DFT results

Within rev-vdW-DF2 with spin-orbit coupling, a bilayer of GaSe-type Ga2SeTe (Se-Ga-Ga-Te from the bottom) on SnSe2 in AbC BccB stacking (sites lettered from the bottom, anions in capitals, strained to a common lattice) (remark: not checked against measurements; rough, as the gap is nearly or fully closed) is found to have a valence band maximum at the Γ point with respect to the top-surface vacuum level of -4.802 eV, a layer 1 contribution to the VBM (layers counted from the bottom) of 0.00 %, a layer 2 contribution to the VBM (layers counted from the bottom) of 100 %, a conduction band minimum at M relative to the top vacuum level of -4.894 eV, a contribution of layer 1 from the bottom to the conduction band minimum of 94 % and a contribution of layer 2 from the bottom to the conduction band minimum of 6 %.
a 5-layer stack of InSe in AbbA CaaC BccB CaaC AbbA stacking (sites lettered from the bottom, anions in capitals) was studied in HSE06 on r2SCAN+rVV10 geometries (remark: not checked against measurements), where its VB maximum position w.r.t. the vacuum above the slab (at 0.07 of the Γ→K segment) equals -5.873 eV, its layer 1 contribution to the VBM (layers counted from the bottom) equals 9 %, its layer 2 contribution to the VBM (layers counted from the bottom) equals 24 %, its layer 3 contribution to the VBM (layers counted from the bottom) equals 33 %, its layer 4 contribution to the VBM (layers counted from the bottom) equals 24 % and its layer 5 contribution to the VBM (layers counted from the bottom) equals 9 %.